First-principles data

[rev-vdW-DF2] dissociation of adsorbed Zr(CH₃C(CH₂)CH₃)Br₃ into adsorbed ZrBr₃ and adsorbed CH₃C(CH₂)CH₃ on Al-terminated D023-ZrAl₃(110) (remark: close to its periodic image, so may depend on the cell's size): Zr-C separation at the saddle point for the dissociating bond = 4.08 angstrom, modulus of the imaginary harmonic frequency of the transition structure on a rigid slab = 76 1/cm, Bader charge on the adsorbate in the transition state (net) = -1.83 e, zero-point energy contribution to the forward activation barrier = -0.03 eV